DFT results

hybrid DFT (HSE06) gives a C atom occupying an O lattice site in monoclinic hafnium(IV) oxide (O site with CN = 3, charge q = +4, C off-site after optimization, akin to a close interstitial–vacancy pair) a distance from C to Hf (the nearest Hf among the neighbors of C and of its starting site) of 2.51 Å, a stretching force constant between C and Hf (the nearest Hf among the neighbors of C and of its starting site) of 3.0 eV/Å², a distance from C to Hf (the 2nd nearest Hf among the neighbors of C and of its starting site) of 2.51 Å, a stretching force constant between C and Hf (the 2nd nearest Hf among the neighbors of C and of its starting site) of 3.3 eV/Å², a distance from C to Hf (the 3rd nearest Hf among the neighbors of C and of its starting site) of 2.67 Å and a stretching force constant between C and Hf (the 3rd nearest Hf among the neighbors of C and of its starting site) of 3.3 eV/Å².